DFT results

Compound	Symmetry	System	Method	Remark	Result
orthorhombic CuNb$_3$	Cmmm	-	r2SCAN+rVV10	-	density of states within about 0.2 eV of the Fermi level 0.795 states/eV per atom; mean Fermi velocity 4.373 10⁵ m/s
LaNi2Mg	R-3m	on the lattice of LaNi2In	hybrid DFT (HSE06)	-	density of states within about 0.2 eV of the Fermi level 0.472 states/eV per atom; mean Fermi velocity 4.895 10⁵ m/s
monoclinic Fe$_2$CrI$_6$	C2/m	-	PBEsol+SOC	-	density of states within about 0.2 eV of the Fermi level 0.478 states/eV per atom; largest spin moment on one atom 3.469 μB; largest orbital moment on one atom, in size 0.112 μB
hexagonal Ru$_2$Ta	P6$_3$/mmc	-	r2SCAN+SOC	-	density of states within about 0.2 eV of the Fermi level 0.888 states/eV per atom
Sr2AgAl	Fm-3m	-	DFT (LDA)	-	density of states within about 0.2 eV of the Fermi level 0.750 states/eV per atom; mean Fermi velocity 4.236 10⁵ m/s; shear modulus (Hill average) 15.72 GPa; Young's modulus (Hill average) 41.26 GPa; elastic constant C11 45.35 GPa; elastic constant C12 32.25 GPa
monoclinic LiTe$_2$S	Cm	-	DFT (r2SCAN)	-	density of states within about 0.2 eV of the Fermi level 0.319 states/eV per atom; mean Fermi velocity 3.916 10⁵ m/s; Drude plasma energy (mean over directions) 2.446 eV; resistivity times mean free path, ρλ (mean over directions) 38.38 10⁻¹⁶ Ω m²
cubic ZnMg$_7$	Fm-3m	-	SOGGA	doubtful: the k-mesh, or the interpolation on it, may be too coarse	density of states within about 0.2 eV of the Fermi level 0.459 states/eV per atom
monoclinic Al$_2$Cu	P2$_1$/m	-	HISS	-	density of states within about 0.2 eV of the Fermi level 0.226 states/eV per atom
orthorhombic Zr$_3$HfC$_2$N$_2$	Pmmm	-	DFT (r2SCAN)	-	density of states within about 0.2 eV of the Fermi level 0.228 states/eV per atom
orthorhombic BiAuOS	Cmme	-	OFR2	-	density of states within about 0.2 eV of the Fermi level 0.039 states/eV per atom
cubic Au$_7$Fe	Fm-3m	-	DFT (r2SCAN)	not the ground state	density of states within about 0.2 eV of the Fermi level 0.858 states/eV per atom; spin polarisation near the Fermi level -66.50 %; largest spin moment on one atom 3.343 μB
TiAlSi	P-62m	-	r2SCAN+SOC	-	density of states within about 0.2 eV of the Fermi level 0.776 states/eV per atom
orthorhombic GeTi$_3$C$_3$Sn	Amm2	-	DFT-PBEsol	-	density of states within about 0.2 eV of the Fermi level 0.420 states/eV per atom
L12 Pt$_3$Ni	Pm-3m	-	WC	-	density of states within about 0.2 eV of the Fermi level 1.623 states/eV per atom; mean Fermi velocity 2.904 10⁵ m/s; largest spin moment on one atom 0.729 μB
orthorhombic PdV$_5$	Cmmm	-	HSE03	-	density of states within about 0.2 eV of the Fermi level 0.671 states/eV per atom
tetragonal AlMg	P4/mmm	-	DFT (LDA)	-	density of states within about 0.2 eV of the Fermi level 0.401 states/eV per atom; mean Fermi velocity 11.87 10⁵ m/s